Simulation summary

Q: What does RPA@r2SCAN give for orthorhombic SiCN2 (Pmn21, orthorhombic)?
A: The ΔH_f is 0.02 eV/atom.